Calculated properties

Formula  Space group  Theory  Result
SnMoO₂ (tin molybdenum oxide)  #13  HSE06 hybrid DFT  size of the largest magnetic moment inside any molybdenum atomic sphere 1.71 Bohr magnetons
PdPtGe₂ (palladium platinum germanide)  #164  r2SCAN meta-GGA  density of states at the Fermi level with spin-orbit coupling 0.44 per eV per atom
Ag₂Br₂Cl  #15  r²SCAN+rVV10  computed band-gap energy 0.00 eV
BaZn₃Sn₄O₁₂ (barium zinc tin oxide)  #204  r2SCAN meta-GGA  ΔH_f -1.87 eV per atom
NpHAt₂  #160  r²SCAN+rVV10  energy above the ground-state hull 0.0 meV/atom; mass density 9.15 g/cc; formation energy E_f calculated with spin–orbit coupling (SOC) -0.869 eV per atom
BiNi₂Te₂ (bismuth nickel telluride)  #166  r²SCAN+rVV10  wavelength of the reflectance dip 600 nm; reflectivity at the dip wavelength 56 %
RbTlInCl₆ (rubidium thallium indium chloride)  #149  r²SCAN+rVV10  energy above the ground-state hull 93 meV/atom; atomisation energy per atom 2.98 eV per atom; mass density 3.52 g/cc; formation energy E_f calculated with spin–orbit coupling (SOC) -1.438 eV per atom
Li₃TbSc₂Se₆ (lithium terbium scandium selenide)  #12  r2SCAN meta-GGA  electron effective mass along the b axis 0.50 mₑ; electron effective mass in a direction tilted 8 degrees from the a axis 0.54 mₑ; effective electron mass at 8° to the ab-plane normal 0.77 mₑ